Computed values

r²SCAN gives Mg₃Zn₃GeSe₈ [C2/m, monoclinic] a formation energy of -0.8 eV per atom.
HSE gives IrRhIn₂ [Pmmm, orthorhombic] (remark: doubtful: it includes the strain energy of another functional's geometry) a formation energy of -0.4 eV per atom.
RPA@r2SCAN predicts that V₂CP₂ [C2/m, monoclinic] (remark: doubtful: it includes the strain energy of another functional's geometry) has a formation energy of -0.4 eV per atom.
GGA-PBEsol gives BaTl2S2Se2 [Cccm] a formation energy of -0.8 eV per atom.
PET-MAD-S 1.6 (machine-learned potential) predicts that Ta₆MoRh [Cmmm, orthorhombic] has a formation energy of -0.2 eV per atom.
r²SCAN gives BaYTe2 [P4/mmm] a formation energy of -1.7 eV per atom.
BEEF-vdW predicts that LaY₂NO₂ [P-3m1, trigonal] has a formation energy of -2.6 eV per atom.
BLYP predicts that Co₄PtNi [P6/mmm, hexagonal] (remark: doubtful: it includes the strain energy of another functional's geometry) has a formation energy of 0.0 eV per atom.
r2SCAN+rVV10 gives Sr₂MgSbAs [Cmc2₁, orthorhombic] (remark: doubtful: it includes the strain energy of another functional's geometry) a formation energy of -1.2 eV per atom.
r²SCAN gives TiNbAlC [P-6m2] a formation energy of -0.8 eV per atom.
PET-OMat-S (machine-learned potential) predicts that In₄GeS₃ [I4/mmm, tetragonal] has a formation energy of -0.3 eV per atom.
GGA-PBEsol predicts that BiCuO2 [P63/mmc] has a formation energy of -0.8 eV per atom.